A nanosheet of Mo1 Re1 Se4 (uniaxial Δa/a0 = +2.25%, with a the shortest lattice vector) was studied in DFT-PBE, where its a-axis length equals 3.318 Å, its unit-cell edge length b equals 5.756 Å, its average nearest-neighbour interatomic distance equals 2.523 Å, its separation of the outermost nuclei along the surface normal equals 3.527 Å, its minimum first-shell distance around Mo equals 2.548 Å and its longest center-to-vertex distance in the Mo coordination polyhedron equals 2.597 Å. Experiment gives SrS (Fm-3m) at ambient pressure a density of 3.643 g/cm³. Experiment gives SrS (NaCl type, Fm-3m) at ambient pressure a = 6.008 Å. Within DFT (r2SCAN), rock salt SrS (space group Fm-3m) (P = 1.5 GPa) is found to have an a-axis length of 5.992 Å, a calculated density of 3.694 g/cm3, an average nearest-neighbour interatomic distance of 2.996 Å, a minimum first-shell distance around Sr of 2.996 Å, a longest center-to-vertex distance in the Sr coordination polyhedron of 2.996 Å and a volumetric strain of -2.662 %. orthorhombic ordered Sc0.625In0.375N (space group Pmm2) (+0.8% uniaxial strain parallel to [010]) was studied in DFT-PBE, where its a-axis length equals 3.253 Å, its unit-cell edge length b equals 9.268 Å, its c equals 6.447 Å, its calculated density equals 5.820 g/cm3, its average nearest-neighbour interatomic distance equals 2.259 Å and its minimum first-shell distance around N equals 2.213 Å. Within r²SCAN+D3(BJ), trigonal Mo1 S3 Se1 W1 (space group P3m1) is found to have an a-axis length of 3.200 Å, a c of 12.54 Å, a calculated density of 6.798 g/cm3, an average nearest-neighbour interatomic distance of 2.425 Å, a minimum first-shell distance around S of 2.399 Å and a longest center-to-vertex distance in the S coordination polyhedron of 2.412 Å. trigonal Hf1 Mo3 N4 (space group P-3m1) ((0001)-plane biaxial strain: -1.5%) was studied in DFT (r2SCAN), where its a-axis length equals 2.855 Å, its c equals 11.54 Å, its calculated density equals 10.64 g/cm3, its average nearest-neighbour interatomic distance equals 2.178 Å, its minimum first-shell distance around N equals 2.168 Å and its longest center-to-vertex distance in the N coordination polyhedron equals 2.247 Å. Within rev-vdW-DF2, orthorhombic Al3 B5 N8 (space group Pmm2) (P = 0.5 GPa) is found to have an a-axis length of 5.450 Å, a unit-cell edge length b of 6.152 Å, a c of 4.825 Å, a calculated density of 2.536 g/cm3, an average nearest-neighbour interatomic distance of 1.518 Å and a minimum first-shell distance around B of 1.388 Å. hexagonal C4 Mo2 Ta1 W1 (space group P-6m2) (+1.5% uniaxial strain parallel to [1-100]) was studied in DFT-PBEsol, where its a-axis length equals 3.632 Å, its c equals 8.581 Å, its calculated density equals 10.39 g/cm3, its average nearest-neighbour interatomic distance equals 2.080 Å, its minimum first-shell distance around Mo equals 2.079 Å and its longest center-to-vertex distance in the Mo coordination polyhedron equals 2.165 Å. Within DFT-PBEsol, monoclinic ordered In0.5Ga0.5As (space group Cm) is found to have an a-axis length of 13.78 Å, a unit-cell edge length b of 4.149 Å, a c of 11.78 Å, a calculated density of 5.471 g/cm3, an average nearest-neighbour interatomic distance of 2.497 Å and a conventional unit cell angle β of 115.3 °. Within r²SCAN+D3(BJ), monoclinic Re1 Te4 W1 (space group Cm) (P = 3 GPa) is found to have an a-axis length of 14.10 Å, a unit-cell edge length b of 3.366 Å, a c of 6.225 Å, a calculated density of 10.07 g/cm3, an average nearest-neighbour interatomic distance of 2.675 Å and a Re-site bond length averaged over the 6 nearest neighbours of 2.695 Å. Within DFT-PBEsol, monoclinic ordered AlP0.875As0.125 (space group Cm) ((010)-plane biaxial strain: +2%) is found to have an a-axis length of 13.61 Å, a unit-cell edge length b of 3.829 Å, a c of 13.68 Å, a calculated density of 2.399 g/cm3, an average nearest-neighbour interatomic distance of 2.338 Å and a minimum first-shell distance around Al of 2.396 Å. Within DFT-PBE, hexagonal C1 Si3 Y5 (space group P6_3/mcm) (+1.2% uniaxial strain parallel to [1-100]) is found to have an a-axis length of 8.531 Å, a c of 6.397 Å, a calculated density of 4.490 g/cm3, an average nearest-neighbour interatomic distance of 2.771 Å, a minimum first-shell distance around Si of 2.993 Å and a longest center-to-vertex distance in the Si coordination polyhedron of 3.148 Å. rhombohedral Al1 Cr2 Nb1 Se6 (space group R3) ((0001)-plane biaxial strain: -0.75%) was studied in DFT-PBEsol, where its a-axis length equals 6.308 Å, its c equals 16.94 Å, its calculated density equals 5.955 g/cm3, its average nearest-neighbour interatomic distance equals 2.489 Å, its minimum first-shell distance around Se equals 2.468 Å and its longest center-to-vertex distance in the Se coordination polyhedron equals 2.630 Å. Within DFT-PBE, hexagonal B4 Ir6 La1 Lu1 (space group P6/mmm) (+1.5% uniaxial strain parallel to [0001]) is found to have an a-axis length of 5.450 Å, a c of 6.470 Å, a calculated density of 15.07 g/cm3, an average nearest-neighbour interatomic distance of 2.390 Å, a minimum first-shell distance around B of 2.227 Å and a longest center-to-vertex distance in the B coordination polyhedron of 2.286 Å. Within DFT-PBE, orthorhombic In1 Sn1 (space group Cmme) ((100)-plane biaxial strain: -4.5%) is found to have an a-axis length of 4.979 Å, a unit-cell edge length b of 4.428 Å, a c of 10.08 Å, a calculated density of 6.979 g/cm3, an average nearest-neighbour interatomic distance of 3.332 Å and a minimum first-shell distance around In of 3.332 Å. Within DFT-PBE, Ni2CuSn (space group F-43m) (at 4 GPa) is found to have an a-axis length of 5.953 Å, a calculated density of 9.434 g/cm3, an average nearest-neighbour interatomic distance of 2.578 Å, a minimum first-shell distance around Ni of 2.578 Å, a longest center-to-vertex distance in the Ni coordination polyhedron of 2.578 Å and a volumetric strain of -2.552 %. Within DFT-PBEsol, tetragonal Cu1 Gd1 In1 O4 (space group I4mm) is found to have an a-axis length of 3.831 Å, a c of 11.47 Å, a calculated density of 7.885 g/cm3, an average nearest-neighbour interatomic distance of 2.083 Å, a minimum first-shell distance around O of 1.917 Å and a longest center-to-vertex distance in the O coordination polyhedron of 2.273 Å.